First-principles data

compound	space group	case	functional	remark	total (electronic + ionic) dielectric constant	experiment
CdI4Li2	P-42m	under biaxial strain of +1.2% in the (001) plane	LDA	-	6	-
aluminum nitride	-	under +2.25% shear between [0001] and [11-20]	PBEsol	-	9	unstrained AlN (P63mc): static permittivity = 8.9
wurtzite GaN	P63mc	+2% biaxial strain in the (10-10) plane	r2SCAN	-	10	unstrained GaN (P63mc): static permittivity = 9 (300 K)
F5Fr2NbO	I4mm	uniaxial strain ∥ [100]: -4.5%	PBEsol	-	8	-
Ba2SrSO6	Fm-3m	-	PBEsol	-	17	-
AsBa2Cl	R-3m	in the Ba2PCl lattice	LDA	doubtful	18	-
barium hexafluorohafnate	R-3m	-	r2SCAN+D3(BJ)-ATM	-	11	-
BiCs2F5O	I4mm	-	r2SCAN	-	6	-
CaSiTe4Zn	I-4	-	r2SCAN	-	10	-
O6SiSnZn2	R3	under biaxial strain of +1.2% in the (11-20) plane	PBEsol	-	19	-
ZnAl2SeS3	Cm	-	r2SCAN	-	8	-
Ca2O8Sn3	C2/m	uniaxial strain ∥ [010]: -1%	PBEsol	-	10	-
F6PbRb2Zn	Fm-3m	pressurized to 5 GPa	PBEsol	-	14	-
germanium diselenide	I-42d	under biaxial strain of +3% in the (110) plane	r2SCAN	-	9	-
AlCuS4Zn2	I-42m	-	r2SCAN+D3(BJ)	-	8	-
NaAsTe2	R-3m	-	PBEsol	doubtful	57	-
Sr4B2O6BrCl	P3m1	on the lattice of Ba4B2O6BrCl	r2SCAN+D3(BJ)-ATM	-	13	-
AgCuFr2Te4Ti	C222	-	PBEsol	doubtful	11	-
AlH6NaSr	F-43m	under +1.5% shear between [001] and [110]	r2SCAN+D4	-	11	-
CsO4Rb2Re	I-4	-	PBEsol	-	9	-
LiNaSe	P42/mmc	-	PBEsol	-	12	-
Ga2LiNaSe4	I-4	-	r2SCAN	-	8	-
calcium metagermanate perovskite	Pnma	(100) biaxial strain, ε∥ = -2.25%, ε⊥ = 0	r2SCAN+D3(BJ)	-	14	CaGeO3 (perovskite, Pnma): static permittivity = 25 (approximate, decompressed high-pressure phase, infrared reflectivity)
Ga2SeTe2	I41md	-	PBEsol	doubtful	10	-